Calculated properties

Compound  System  Theory  Remark  Solute binding energy at the most stable site relative to an interstitial site in bulk Ru, negative if bound [eV]
H at the (10-11)[1-210] symmetric tilt grain boundary in hcp Ru  one solute atom per 0.66 nm²  RPBE  the same calculation in r2SCAN missed its lab check  -0.06
C at the Ru(0001)/TiN(001) coincidence interface  one solute atom per 1.01 nm², matched at 16:11 surface cells, rotated by 4.3°, TiN strained by 3.1% and -0.2%  RPBE  not checked against measurements; an idealized interface, with no sites tried inside the TiN  -0.83